formula & space group & system & theory & remark & result \\
\hline
Fe$_4$MgTi & F-43m, No. 216 & Mg-site Zn, 1 in 4 & LDA & doubtful & density of states within about 0.4 eV of the Fermi level 0.967 states/eV per atom; spin polarisation near the Fermi level -0.75 %; net spin moment of the cell 21.9 μB; largest spin moment on one atom 1.622 μB \\
Au$_5$CaGa$_2$ & Immm, No. 71 & - & HSEsol & - & density of states within about 0.4 eV of the Fermi level 0.330 states/eV per atom \\
La8RuIrPt2 & P2/m & - & r2SCAN & - & density of states within about 0.4 eV of the Fermi level 0.945 states/eV per atom \\
NScZr & P3m1, No. 156 & N-site C, 1 in 9 & PBEsol & - & density of states within about 0.4 eV of the Fermi level 0.760 states/eV per atom \\
Au$_7$GaSb$_2$Sn$_2$ & I4/mmm, No. 139 & neutral vacancy on the Au sublattice (10-fold site), 24-atom cell & PBEsol & - & density of states within about 0.4 eV of the Fermi level 0.438 states/eV per atom \\
TiAl3-type InPd$_3$ & I4/mmm, No. 139 & In-site Sn, 1 in 8 & optPBE-vdW & doubtful: the average over energy may be far from the value at the Fermi level itself, and can even change the other way & density of states within about 0.4 eV of the Fermi level 0.506 states/eV per atom \\
AsFr$_3$ & P6$_3$/mmc, No. 194 & - & optB86b-vdW & doubtful: the average over energy may be far from the value at the Fermi level itself, and can even change the other way & density of states within about 0.4 eV of the Fermi level 0.792 states/eV per atom \\
Ba$_2$Pd$_4$ScSn$_3$ & P-4m2, No. 115 & neutral Pd on the Sn site (5-fold site), 30-atom cell & optB88-vdW & - & density of states within about 0.4 eV of the Fermi level 0.674 states/eV per atom \\
Al$_4$CoRh$_2$ & P4/mmm, No. 123 & neutral vacancy on the Al sublattice, 28-atom cell & r2SCAN & - & density of states within about 0.4 eV of the Fermi level 0.367 states/eV per atom \\
Al$_3$Ni$_2$Ru & P-3m1, No. 164 & neutral Al on the Ru site, 36-atom cell & HSE06 & - & density of states within about 0.4 eV of the Fermi level 0.332 states/eV per atom \\
neptunium monosulfide & Pm-3m, No. 221 & neutral vacancy on the Np sublattice, 32-atom cell & LDA & - & density of states within about 0.4 eV of the Fermi level 2.431 states/eV per atom; spin polarisation near the Fermi level 79.98 %; net spin moment of the cell 64.83 μB; largest spin moment on one atom 3.676 μB \\
AuIr$_2$Ta$_2$ & P4/mbm, No. 127 & Ta-site Ti, 8.33% Ti & optB88-vdW & - & density of states within about 0.4 eV of the Fermi level 0.609 states/eV per atom \\